DFT results

[r²SCAN+rVV10 with HSE06 band edges] Pd (100)–single-layer GeSe interface (remark: the sheet didn't stay whole; this method failed a lab check: a barrier's change between two contacts, against spectra): Schottky barrier to the conduction band = 0.819 eV, Schottky barrier to the valence band = 1.05 eV
[r²SCAN+rVV10] corundum-type Al₂O₃ (0001) with a Re (0001) overlayer: interfacial spacing d = 2.38 Å
[r²SCAN+rVV10] Ta (100)/Cs₂PbCl₆ (100) (remark: this method failed a lab check: work of separation): work of separation per unit area = 0.775 J m-2
[r²SCAN+rVV10] Cmcm ZrGe2(010) on Fm-3m Au(110), fit 3: shortest interatomic distance across the interface = 2.64 Å
[r²SCAN+rVV10 with HSE06 band edges] GaAs (111)A covered by La₂O₂Te (101), coincidence cell 3: valence band lineup (La₂O₂Te measured from GaAs) = -0.758 eV, conduction band lineup (La₂O₂Te measured from GaAs) = 0.554 eV
[r²SCAN+rVV10 with HSE06 band edges] tetragonal GeO₂ (100) covered by WSe₂ (0001): valence band lineup (WSe₂ measured from GeO₂) = 3.89 eV, conduction band lineup (WSe₂ measured from GeO₂) = 1.55 eV
[r²SCAN+rVV10 with HSE06 band edges] P63/mmc NiAs(10-10) on R-3c Ga2O3(01-12) (remark: this method failed a lab check: a barrier's change between two metals on one substrate): Schottky barrier to the conduction band = 2.21 eV, Schottky barrier to the valence band = 2.42 eV
[r²SCAN+rVV10] InTaO₄ (010) with an Ag (111) overlayer (remark: this method failed a lab check: a work of adhesion's change between two substrates): interface separation energy = 1.01 J m-2, work of adhesion W_ad (at most 2γ_metal) = 1.01 J m-2, equilibrium contact angle = 100 deg
[r²SCAN+rVV10] Sb₂Te₂Se (0001)/PrN (100): work of separation per unit area = 0.546 J m-2, shortest interatomic distance across the interface = 3.02 Å, interface dipole (ID) = 1.01 eV
[r²SCAN+rVV10 with HSE06 band edges] WSe₂ (0001) covered by MgB₄ (001), coincidence cell 2: valence band lineup (MgB₄ measured from WSe₂) = 0.902 eV, conduction band lineup (MgB₄ measured from WSe₂) = 0.160 eV
[r²SCAN+rVV10] Cu (111)/GaSe (0001) [P6₃/mmc]: shortest interatomic distance across the interface = 2.46 Å, interface dipole (ID) = 0.876 eV
[r²SCAN+rVV10 with HSE06 band edges] cubic HfO₂ (110) covered by InGaSb₂ (112) [zincblende (110)]: valence band lineup (InGaSb₂ measured from HfO₂) = 3.90 eV, conduction band lineup (InGaSb₂ measured from HfO₂) = -1.42 eV
[HSE06 + SOC] In₀.₅Ga₀.₅P–In₀.₂₅Al₀.₇₅As heterointerface on a (001) GaAs substrate: conduction band lineup (In₀.₂₅Al₀.₇₅As measured from In₀.₅Ga₀.₅P) = 0.0276 eV, valence band lineup (In₀.₅Ga₀.₅P measured from In₀.₂₅Al₀.₇₅As) = -0.177 eV, computed energy gap of In₀.₅Ga₀.₅P = 1.94 eV, computed energy gap of In₀.₂₅Al₀.₇₅As = 1.79 eV
[r²SCAN+rVV10 with HSE06 band edges] baddeleyite-type ZrO₂ (−111) with a RuAl (110) overlayer: Schottky barrier to the conduction band = 1.54 eV
[r²SCAN+rVV10] Fe (110)/YZn (110): work of separation per unit area = 3.21 J m-2, shortest interatomic distance across the interface = 2.55 Å, contact potential across the interface = 1.11 eV
[r²SCAN+rVV10] Pb (100)/Bi (01-12), coincidence cell 3: work of separation per unit area = 0.705 J m-2, shortest interatomic distance across the interface = 3.28 Å, contact potential across the interface = -0.211 eV
[r²SCAN+rVV10] Li (110)/WC (10-10), coincidence cell 2: work of separation per unit area = 2.90 J m-2, shortest interatomic distance across the interface = 2.22 Å, contact potential across the interface = -2.13 eV
[r²SCAN+rVV10] Hf₃AlN (001)/CaMg₂Bi₂ (0001): shortest interatomic distance across the interface = 2.16 Å, interface dipole (ID) = 0.667 eV
[DFT-PBEsol] TaGe2 in P6222, compare: mixture: band gap calculated with the PBEsol functional = 0.00 eV; vs observed: band gap = 0 eV (C40, a metal, no gap)
[r²SCAN+rVV10 with HSE06 band edges] SrMg (110) contact on cubic ZnS (110) (remark: this method failed a lab check: a barrier's change between two metals on one substrate): Schottky barrier to the conduction band = 1.36 eV, Schottky barrier to the valence band = 2.05 eV
[r²SCAN+rVV10] ScAl₃C₃ (10-14)/TiP₂S₆ (110): work of separation per unit area = 1.53 J m-2, shortest interatomic distance across the interface = 1.76 Å, interface dipole (ID) = -0.785 eV
[dielectric-dependent PBE0] amorphous Al0.6Zr0.4O1.7 on GaN (remark: a learned potential made the glass): computed electronic band gap of the insulating layer = 6.64 eV
[r²SCAN+rVV10] NbRu (101)/YNiSb (110), coincidence cell 2: shortest interatomic distance across the interface = 2.45 Å, interface dipole (ID) = 0.978 eV
[r²SCAN+rVV10] MgB₄ (001)/BiCuS₂ (001): work of separation per unit area = 1.56 J m-2, shortest interatomic distance across the interface = 1.88 Å, interface dipole (ID) = -0.768 eV
[r²SCAN+rVV10 with HSE06 band edges] KSmS₂ (10-14) covered by CuAlTe₂ (110) (remark: 4f levels left out): valence band lineup (CuAlTe₂ measured from KSmS₂) = 1.91 eV, conduction band lineup (CuAlTe₂ measured from KSmS₂) = 0.926 eV
[DFT-r2SCAN] HfZr₅C₅ in Cm, #8: net magnetic moment μ = 0.0 μB/atom
[r²SCAN+rVV10 with HSE06 band edges] corundum-type Ga₂O₃ (01−12) with a Cu (111) overlayer: Schottky barrier to the conduction band = 1.37 eV; vs observed: Cu on Ga2O3 (β): Schottky barrier for electrons = 0.98 eV (6e+16 carriers per cm³, n-type, plain Schottky diode, ideality factor 1.05, I-V)
[r²SCAN+rVV10] Fm-3m CaF2(111) on P-3m1 CaZn2P2(0001): work of separation per unit area = 0.974 J m-2, shortest interatomic distance across the interface = 2.11 Å, interface dipole (ID) = -1.11 eV
[r²SCAN+rVV10] I-4 Ni3P(100) on I4/mmm Sr2TiO4(001): shortest interatomic distance across the interface = 1.81 Å, interface dipole (ID) = 2.90 eV
[r²SCAN+rVV10 with HSE06 band edges] P21/m ZrSe3(001) on P63/mmc BN(0001): valence band lineup (ZrSe₃ measured from BN) = 1.07 eV, conduction band lineup (ZrSe₃ measured from BN) = -3.50 eV
[r²SCAN+rVV10 with HSE06 band edges] C2/m CuAl(11-2) on I4/mmm Ba2ZnN2(110) (remark: this method failed a lab check: a barrier's change between two metals on one substrate): Schottky barrier to the conduction band = 0.0322 eV, Schottky barrier to the valence band = 1.15 eV
[r²SCAN+rVV10 with HSE06 band edges] P4mm PbTiO3(100) on F-43m BAs(110): valence band lineup (PbTiO₃ measured from BAs) = -1.59 eV, conduction band lineup (PbTiO₃ measured from BAs) = -0.486 eV